Simulation summary

Crystal, Symmetry, Case, Functional, Remark, Result, experiment
TaMo7, Immm, -, r²SCAN, -, calculated band-gap energy (incl. SOC) 0.00 eV, -
Cs2KNpO4, No. 10, -, r²SCAN, -, volume magnetization μ_0M 0.14 T, -
PbMgIn2Br6, No. 146, -, r2SCAN+rVV10, -, energy above hull (E_hull) 67 meV/atom; crystal binding energy relative to isolated atoms 2.97 eV atom⁻¹; ρ 4.77 g/cc; formation enthalpy with spin-orbit coupling -1.028 eV atom⁻¹, -
Mo2CoPt8, No. 12, -, r²SCAN, -, ΔH_f -0.22 eV atom⁻¹, -
PdCrO4, No. 15, -, HSE06, -, calculated direct band gap 2.51 eV; calculated band-gap energy (incl. SOC) 2.41 eV, -
ordered Zr0.5Ti0.5Co2, No. 216, -, r²SCAN, -, real part of the dielectric function at 633 nm -3.3; imaginary part of the dielectric function at 633 nm 26, -
La3SbI3, I4132, -, r2SCAN+rVV10, -, ΔH_f -1.54 eV atom⁻¹, -
Rb2Tl3PuO6, C2/m, -, r²SCAN, -, net magnetic moment μ 0.08 μB/atom, -
Mn2Ge3O8, C2/m, -, r2SCAN+U, -, "pressure coefficient of the band gap dE_g/dP 22.6 meV/GPa; calculated band gap volume deformation potential -3.65 eV; calculated V(∂E_g^dir/∂V) -3.65 eV; volume dependence of the magnetic moment, ∂ln m/∂ln V 0.04; bulk modulus −V(∂P/∂V) 161 GPa", -
Ti3TaAl2, No. 164, -, r²SCAN, -, "Drude plasma frequency 2.99 eV; v_F,rms 2.23 ×10⁵ m/s; λ × ρ_0 13.3 ×10⁻¹⁶ Ω m²; minimum plasma frequency 2.53 eV; largest principal value of ω_p 3.73 eV; ρ_0λ along the best axis 9.04 ×10⁻¹⁶ Ω m²", -
Sr2Cu4AgGe3, No. 115, -, r²SCAN, -, mean Bader charge on strontium atoms 1.39 e; mean Bader charge on copper atoms -0.21 e; mean Bader charge on silver atoms -0.30 e; mean Bader charge on germanium atoms -0.54 e, -
Cu3S2, No. 8, -, r²SCAN, -, unscreened intraband plasma energy 3.37 eV; minimum Drude plasma frequency over polarization directions 2.55 eV; lowest plasmon energy ħω_pl 1.70 eV; energy width of the transparent range above the plasmon 0.03 eV; solar absorptance of an opaque sample 61 %; VLT (10 nm film) 77 %, -
Mg3In12Bi, No. 123, -, r²SCAN, -, "absorption cross section per particle volume (C_abs/V) for a small sphere immersed in water, 400 to 700 nm 4.1 μm²/μm³; absorption cross section per particle volume (C_abs/V) for a small sphere immersed in water, 700 to 1350 nm 1.0 μm²/μm³", -
PdCu6Ge2, Immm, -, r²SCAN, -, intensity reflection coefficient at 450 nm 55 %; intensity reflection coefficient at 550 nm 58 %; intensity reflection coefficient at 633 nm 64 %; intensity reflection coefficient at 650 nm 66 %, -
Sr2YInTe5, No. 36, -, r2SCAN+rVV10 shifted to the HSE06 gap, -, zero-frequency electronic refractive index 2.80; ion-clamped dielectric constant 7.83; RI at 589 nm 3.20; long-wavelength refractive-index anisotropy 0.177; refractive-index anisotropy at 589 nm 0.400; direct absorption edge (α = 1 μm⁻¹) 1.65 eV, -
ScPd3Au3, No. 148, -, r²SCAN, -, Fermi-level density of states 0.46 per eV per atom, -
FeAuAl2, No. 123, -, r²SCAN, -, "volume dependence of the magnetic moment, ∂ln m/∂ln V 2.25; bulk modulus −V(∂P/∂V) 141 GPa", -
ScTi2SnC, No. 123, -, r²SCAN, -, closest Ti–C contact distance 2.12 angstrom; closest Sc–C contact distance 2.26 angstrom; closest Sc–Sn contact distance 3.00 angstrom, -
Cd2P6O17, No. 14, -, r²SCAN, -, EFG V_zz (Cd) -6.40 ×10²¹ V/m²; η of the EFG at Cd 0.53, -
La3AuZn3, Imm2, -, r²SCAN, -, ρ × λ (worst axis) 28.6 ×10⁻¹⁶ Ω m², -
Y2Cu3Si, No. 25, -, r²SCAN, -, shear modulus 36.3 GPa; E 96.0 GPa; Poisson coefficient 0.32; ρ 5.97 g/cc; bulk modulus −V(∂P/∂V) 84.2 GPa; universal anisotropy index (5G_V/G_R + K_V/K_R − 6) 1.1, -
Na3Tm2BiSe6, C2/m, -, HSE06, 4f levels left out, calculated direct band gap 3.53 eV, -
Ba2Pd4In5, Fmmm, -, r²SCAN, -, imaginary part of the interband dielectric function at 3 eV 8.4; imaginary part of the interband dielectric function at 5 eV 4.4, -
MgNb2O4, No. 57, -, GW (G₀W₀@r2SCAN), -, calculated direct band gap 2.42 eV; Z factor at the valence band edge 0.76; Z(CBM) 0.77; calculated band-gap energy (incl. SOC) 2.09 eV; calculated E_g^dir (with SOC) 2.37 eV, -
MgW2Ir3, P4/mmm, -, r²SCAN, -, DOS(E_F) (with SOC) 0.52 per eV per atom; cohesive energy with SOC 6.34 eV atom⁻¹, -
Ca3Sn2N2, No. 139, -, r²SCAN, -, "Drude plasma frequency 4.12 eV; v_F,rms 6.79 ×10⁵ m/s; λ × ρ_0 21.4 ×10⁻¹⁶ Ω m²; minimum plasma frequency 1.81 eV; largest principal value of ω_p 4.87 eV; ρ_0λ along the best axis 16.0 ×10⁻¹⁶ Ω m²", -
V15Ru, Pm-3m, 99Ru Mössbauer spectrum, r²SCAN, -, δ(Ru) relative to metallic Ru 0.26 mm/s; quadrupolar coupling constant at the Ru nucleus 0.00 mm/s, -
Bi4MgO9, No. 13, -, r²SCAN, -, "6s orbital population per Bi atom (occupied states) 1.4; bismuth 6s band centre (filled states only, valence band top at zero) -8.56 eV; 6p orbital population per Bi atom (occupied states) 1.2; bismuth 6p band centre (filled states only, valence band top at zero) -3.79 eV; 2p orbital population per O atom (occupied states) 5.0; oxygen 2p band centre (filled states only, valence band top at zero) -2.32 eV", -
cadmium(II) selenide, No. 59, -, r2SCAN+rVV10 shifted to the HSE06 gap, -, zero-frequency electronic refractive index 2.43; ion-clamped dielectric constant 5.91; RI at 589 nm 2.71; long-wavelength refractive-index anisotropy 0.095; refractive-index anisotropy at 589 nm 0.186; direct absorption edge (α = 1 μm⁻¹) 1.73 eV, "CdSe (P63mc): refractive index = 2.6, size of the birefringence = 0.0195 (single crystal, at 2600 nm); CdSe (wurtzite, P63mc): electronic permittivity = 6.1 (directional average)"
Mg2Rh3In2, No. 166, -, r²SCAN, -, EFG V_zz (Mg) -1.20 ×10²¹ V/m²; η of the EFG at Mg 0.00; magnitude of the Mg quadrupole coupling constant 5.79 MHz; Mg NQR frequency ν_NQR (highest line) 1.74 MHz; EFG V_zz (In) 11.8 ×10²¹ V/m²; η of the EFG at In 0.00, -
ZrIr2Si2, P4/nmm, -, r²SCAN, -, ΔH_f -1.01 eV atom⁻¹, -
Mn2CrV3(PO4)6, No. 1, -, r2SCAN+U, -, "3d orbital population per Mn atom (occupied states) 5.1; manganese 3d band centre (filled states only, valence band top at zero) -3.20 eV; 3d orbital population per Cr atom (occupied states) 4.0; chromium 3d band centre (filled states only, valence band top at zero) -3.22 eV; 3d orbital population per V atom (occupied states) 3.0; vanadium 3d band centre (filled states only, valence band top at zero) -3.83 eV", -